Calculated properties

Hf3Zr2N5 in Cm, neutral Hf vacancy (site 2 of 3), 30-atom cell by GGA-PBEsol => mean outward relaxation of the nearest neighbours around the defect 0.253 Å, largest host-atom relaxation distance 0.275 Å
Ta5Si3 in No. 69, Cd(Si) (10-fold site), 1 in 12 by GGA-PBEsol => substitution energy E_sub 2.5 eV
YAgCuIn(110) surface in No. 216, 7.1 Å film by HSE => calculated electronic band gap 0.0 eV
ZnPb3S4 in No. 221 by MN15-L => N(E) within ~0.4 eV of EF 0.122 states/eV per atom
InPS2Se2 in No. 1, Sn(In), 1 in 6 by DFT-LDA => calculated widest gap in the density of states around EF 0.950 eV, calculated E_LUMO − E_HOMO 0.000 eV
BaSr2Fe2O6(101) surface in No. 139, 3.8 Å film by r²SCAN (remark: not the ground state) => ionisation energy 4.4 eV
SbTeSe(100) surface in No. 12, 18.8 Å film by HSE (remark: doubtful: it includes the strain energy of another functional's geometry) => E_surf 0.3 J/m^2
VAu(010) surface in No. 11, 5.5 Å film by HSEsol+SOC => calculated electronic band gap 0.0 eV
IrAl3 in No. 194, As(Ir), 12.5% As by HSE => N(E) within ~0.4 eV of EF 0.168 states/eV per atom
Ti2VO6 in P42/mnm, neutral V vacancy, 36-atom cell by GGA-PBEsol (remark: doubtful) => total magnetization of the cell 0.000 μ_B, maximum site-projected spin moment 0.000 μ_B
La2Ru3RhGe4 in No. 115 by HSE => N(E) within ~0.4 eV of EF 0.334 states/eV per atom
ordered PbS0.25Se0.75 in No. 12 by HSE12 => calculated electronic band gap 1.0 eV
Y2Sc2AlN5 in No. 12 by DFT-LDA (remark: doubtful: it includes the strain energy of another functional's geometry) => E_f -1.9 eV atom⁻¹
Hf2Ta3Mo3C8 in No. 1, Ta(Hf)^{0} (site 1 of 2), 32-atom cell by optB88-vdW (remark: doubtful: the cells may differ in a second way, such as a distortion that only some of them made, so their differences needn't come from the stated change) => N(E) within ~0.4 eV of EF 0.288 states/eV per atom
TiSn4S2Se8 in P3m1, As substituting for S (site 2 of 2), 1 in 6 by N12 (remark: doubtful: it includes the strain energy of another functional's geometry) => substitution energy E_sub 1.5 eV
Hf3Zr2Ge3 in P63/mcm, Sc substituting for Zr, 1 in 8 by GGA-PBEsol => N(E) within ~0.4 eV of EF 0.510 states/eV per atom
Fr2BeSe2 in No. 72, Cu(Be), 1 in 6 by r²SCAN+D3(BJ) => total magnetization of the cell 1 μ_B, maximum site-projected spin moment 0.349 μ_B
Mn2CoPd3Ni9 in No. 8 by PET-OMat-S (machine-learned potential) => bulk modulus K 172 GPa
Al7P2As3Sb2 in No. 160, P(Sb)^{0} (site 2 of 2), 56-atom cell by r²SCAN+D3(BJ) => calculated widest gap in the density of states around EF 0.732 eV, calculated E_LUMO − E_HOMO 0.732 eV
GaAl4B3N8 in Cm, neutral N vacancy (site 2 of 8), 32-atom cell by SOGGA11 => total magnetization of the cell 0.999 μ_B, maximum site-projected spin moment 0.186 μ_B
Cu2MnSiS4 in Pmn21, Te substituting for S (site 2 of 3), 1 in 16 by r²SCAN => lattice parameter a 7.558 Å, lattice parameter b 6.407 Å, unit-cell parameter c 6.227 Å, average bond length at the dopant site (4 nearest neighbors) 2.551 Å, volumetric strain based on volume per atom 2.437 %
WIr2In in No. 123 by SevenNet-0 (machine-learned potential) => minimum optical phonon frequency ω_min at the Γ point (imaginary modes negative) 10.41 cm⁻¹
Mn6CN2 in P-31m, (11-20) surface, 9.4 Å film by r²SCAN (remark: doubtful) => E_surf 1.8 J/m^2
CaFeC in P4/nmm, (101) surface, 12.6 Å film by mBEEF => calculated electronic band gap 0.0 eV
Ba2TaO4 in No. 139 by SevenNet-0 (machine-learned potential) (remark: without LO-TO splitting) => ω_max(Γ) 452 cm⁻¹
BaPd2Ga(10-10) surface in No. 194, 3.8 Å film by GGA-PBEsol => vacuum work function 2.7 eV
RuRhAl2 in Fm-3m, neutral Rh vacancy, 32-atom cell, from the pure elements by GGA-PBEsol (remark: doubtful) => E_f 3.0 eV
Ca2AsH in No. 129 by PBEsol+D4+SOC => calculated minimum vertical band gap 1.310 eV
V2WMoTe8 in P3m1, neutral V vacancy (site 1 of 2), 48-atom cell, from the pure elements by r²SCAN (remark: doubtful: it includes the strain energy of another functional's geometry) => E_f 2.8 eV
ordered Sc0.5Al0.5N in No. 10, Vac(N)^{0} (site 3 of 4), 24-atom cell, from the pure elements by PET-OMat-S (machine-learned potential) => E_f 3.6 eV
Ti4Ru in R-3m, (11-20) surface, 4.4 Å film by PET-OMat-S (machine-learned potential) => E_surf 1.8 J/m^2
Sc3Pt2Sn3 in P-62m by r²SCAN+SOC (remark: doubtful: it includes the strain energy of another functional's geometry) => E_f -1.0 eV atom⁻¹